First-principles data

When a neutral Zn vacancy (site 2 of 3) in Y2AgZn4Al3 (space group P-4m2) (30-atom cell) is calculated with HSE06, the density of states within about 0.4 eV of the Fermi energy is 0.372 states/eV per atom.
We ran PBEsol on Rh on the Ir site (next to 12 Ir) in Ir3Cu (space group P4/mmm) (8.33% Rh doping) and found that its density of states within about 0.4 eV of the Fermi energy is 0.848 states/eV per atom.
When Cd on the Sb site in AmSb (space group R-3m) (1/14 substitution) is calculated with PBEsol (remark: doubtful), the density of states within about 0.4 eV of the Fermi energy is 2.522 states/eV per atom.
We ran HSE06 on neutral Ag on the Mg site in MgAgZn2Se4 (space group I-42m) (supercell size: 32 atoms) and found that its density of states within about 0.4 eV of the Fermi energy is 0.436 states/eV per atom.
We ran optB86b-vdW on Sn substituting for Bi in AuBiOS (space group Cmme) (1 in 8) and found that its density of states within about 0.4 eV of the Fermi energy is 0.154 states/eV per atom.
When Sn on the Al site (site 2 of 5) in RuPt2Ni2Al5 (space group P4mm) (10% Sn doping) is calculated with HSE06, the density of states within about 0.4 eV of the Fermi energy is 0.270 states/eV per atom.
When Y3Ir2AgIn3 (space group P31m) is calculated with HSE06, the density of states within about 0.4 eV of the Fermi energy is 0.473 states/eV per atom.
We ran BLYP on a neutral La vacancy (site 2 of 4) in La9AlSn2 (space group P4/mmm) (24-atom cell) and found that its density of states within about 0.4 eV of the Fermi energy is 1.253 states/eV per atom.
We ran PBEsol on Zr5Cu2In (space group I4/mmm) and found that its density of states within about 0.4 eV of the Fermi energy is 0.901 states/eV per atom.
We ran r²SCAN on Te on the In site in B1 InP (1/27 substitution) (remark: doubtful) and found that its density of states within about 0.4 eV of the Fermi energy is 0.361 states/eV per atom.
We ran r²SCAN on A15 Mo3Sn (space group Pm-3n) and found that its density of states within about 0.4 eV of the Fermi energy is 0.553 states/eV per atom.
When Pt on the Cu site (next to 2 Al, 8 Cu and 2 Ni) in NiCu6Al (space group P4/mmm) (1/24 substitution) is calculated with r²SCAN, the density of states within about 0.4 eV of the Fermi energy is 0.365 states/eV per atom.
We ran MS-B86bl on Ge on the Al site (next to 6 Al, 1 Co, 1 Cu and 4 W) in W4CoCuAl10 (space group Pmmm) (10% Ge doping) and found that its density of states within about 0.4 eV of the Fermi energy is 0.389 states/eV per atom, its spin polarization near the Fermi level is -33.31 %, its net magnetic moment of the simulation cell (spin only) is 1.671 μB and its largest local magnetic moment (spin contribution) is 1.523 μB.
When Ta on the W site (site 1 of 2) in W4MoC5 (space group P-6m2) (1/16 substitution) is calculated with HSEsol, the density of states within about 0.4 eV of the Fermi energy is 0.142 states/eV per atom.
We ran optB86b-vdW on YB2C (space group Pbam) and found that its density of states within about 0.4 eV of the Fermi energy is 0.207 states/eV per atom.
When Bi substituting for Cr in MgCrO3 (space group R-3) (1 in 8) is calculated with SOGGA11, the density of states within about 0.4 eV of the Fermi energy is 0.433 states/eV per atom, the spin polarization near the Fermi level is 99.86 %, the net magnetic moment of the simulation cell (spin only) is 15 μB and the largest local magnetic moment (spin contribution) is 2.343 μB.
When Na substituting for Mo in alpha-MoB2 (space group P6/mmm) (1 in 18) is calculated with PBEsol, the density of states within about 0.4 eV of the Fermi energy is 0.462 states/eV per atom.
We ran PBEsol on La3GeSe2 (space group C2/m) and found that its density of states within about 0.4 eV of the Fermi energy is 0.386 states/eV per atom.
When MgRh3B (space group C2) is calculated with HSE06, the density of states within about 0.4 eV of the Fermi energy is 0.505 states/eV per atom.
We ran r²SCAN on a neutral O interstitial defect in V8Ni (space group I4/mmm) (supercell size: 27 atoms) and found that its density of states within about 0.4 eV of the Fermi energy is 0.987 states/eV per atom.
We ran HSE06 on a neutral B interstitial defect in Sr3Ta2O7 (space group I4/mmm) (supercell size: 24 atoms) and found that its density of states within about 0.4 eV of the Fermi energy is 0.053 states/eV per atom.
When a neutral missing Ti atom in TiTaPt2Al4 (space group Pmm2) (supercell size: 32 atoms) is calculated with r²SCAN, the density of states within about 0.4 eV of the Fermi energy is 0.561 states/eV per atom.
When a neutral missing Y atom (site 3 of 3) in CaY3Ag4 (space group P4/mmm) (supercell size: 32 atoms) is calculated with r2SCAN+SOC, the density of states within about 0.4 eV of the Fermi energy is 0.713 states/eV per atom.
We ran r²SCAN on a neutral O interstitial defect in PtPd14Cu (space group Amm2) (supercell size: 48 atoms) and found that its density of states within about 0.4 eV of the Fermi energy is 1.523 states/eV per atom.